Q: What does PBE0-D3(BJ)/SMD//B3LYP-D4 give for the Si-O bond-breaking step in wet etching of SiO2 (modeled by the Si(OH)2F-OSiH3 cluster) by liquid water (3 further explicit waters, in pure water, associative path) (remark: this method missed its lab check)?
A: The TS4 Gibbs energy ΔG referenced to the separate reactants at 25 °C (Si–O bond rupture) is 53.8 kJ mol⁻¹ and the ΔG(separated reactants → product complex) at 25 °C is 14.5 kJ mol⁻¹.

Task: estimate the PBE0-D3(BJ)/SMD//B3LYP-D4 result for aqueous acidic Si–N hydrolysis in a silicon nitride cluster model (ring Si(NH2)2NH(SiH2NH)2, site Si(NH2)2-NH, acid H3O⁺) (3 further explicit waters, etchant at 1 mol/L, associative path) (remark: this method missed its lab check; in ωB97M-V/SMD it lies below a neighboring minimum, so is no barrier from that side).
Answer: ΔG‡ of TS4 (H transfer) measured from the separated reactants at 25 °C -4.9 kJ mol⁻¹ and Gibbs energy change from the isolated reactants to the fifth transition state (H transfer) at 25 °C -3.6 kJ mol⁻¹

Task: estimate the r2SCAN-D4/SMD//B3LYP-D4 result for the HF-aided reaction of Si(NH2)3-NHSiH3 (SiN cluster model) with liquid water to break the Si-N bond (3 further explicit waters, etchant at 1 mol/L, associative path) (remark: this method missed its lab check).
Answer: TS4 Gibbs energy ΔG referenced to the separate reactants at 25 °C (Si–N bond rupture) -19.9 kJ mol⁻¹ and ΔG(separated reactants → product complex) at 25 °C -94.6 kJ mol⁻¹

Task: estimate the r2SCAN-D4/SMD//B3LYP-D4 result for aqueous H2O2/F⁻ oxidation of the Ge-Si bond in a Ge(SiH3)(OH)2-SiH3 cluster representing SiGe (3 further explicit waters, etchant at 1 mol/L, its parts already together, multistep oxidation) (remark: this method missed its lab check).
Answer: Gibbs energy of the fourth transition state relative to the separated reactants (Ge-O forms, O-O breaks and 2 H transfers, 25 °C) 37.3 kJ/mol and ΔG(separated reactants → product complex) at 25 °C -448.7 kJ mol⁻¹

Q: What does ωB97M-V/C-PCM//B3LYP-D4 give for Si-Si scission by HF2⁻(aq) (Si model cluster: SiH2(OH)-SiF3) (3 further explicit waters, etchant at 1 mol/L, associative path) (remark: this method missed its lab check; in ωB97M-V/SMD it lies below a neighboring minimum, so is no barrier from that side)?
A: The ΔG‡ of TS4 (H transfer) measured from the separated reactants at 25 °C is -15.8 kJ mol⁻¹.

Task: estimate the PBE0-D3(BJ)/SMD//B3LYP-D4 result for the Si-O bond-breaking step in wet etching of SiO2 (modeled by the Si(OH)F2-OSiH3 cluster) by liquid water (3 further explicit waters, in pure water, associative path) (remark: this method missed its lab check).
Answer: TS4 Gibbs energy ΔG referenced to the separate reactants at 25 °C (Si–O bond rupture) 44.3 kJ mol⁻¹ and ΔG(separated reactants → product complex) at 25 °C 12.0 kJ mol⁻¹

Task: estimate the ωB97M-V/C-PCM//B3LYP-D4 result for the reaction Si(OH)3-OAl(OH)2(H2O) + HF (aqueous Si–O cleavage, Al silicate cluster model) (3 further explicit waters, etchant at 1 mol/L, associative path) (remark: this method missed its lab check; includes the metal's uptake of water; the metal may hold too few waters; forms with a further bridge, which can be much lower, were left out).
Answer: G(TS4) − G(separated reactants) at 25 °C (TS4 involving 2 H transfers) 19.2 kJ mol⁻¹, Gibbs free energy of the fourth intermediate (adduct) relative to the separated reactants at 25 °C 1.8 kJ mol⁻¹, Gibbs energy at 25 °C of the fifth transition state, in which the silicon–oxygen bond breaks, measured from the separate reactants 4.7 kJ mol⁻¹ and ΔG(separated reactants → product complex) at 25 °C -8.1 kJ mol⁻¹

Task: estimate the r2SCAN-D4/SMD//B3LYP-D4 result for the aqueous cleavage of the Y-O bond of YCl2(H2O)-OY(OH)2(H2O) (a cluster model of Y2O3) by H2O2 (keeping its O-O bond) (3 further explicit waters, etchant at 1 mol/L, a path on which the metal first binds the new group) (remark: this method missed its lab check; includes the metal's uptake of water; the metal may hold too few waters; forms with a further bridge, which can be much lower, were left out).
Answer: TS4 Gibbs energy ΔG referenced to the separate reactants at 25 °C (Y–O bond rupture) -63.7 kJ mol⁻¹ and ΔG(separated reactants → product complex) at 25 °C -77.2 kJ mol⁻¹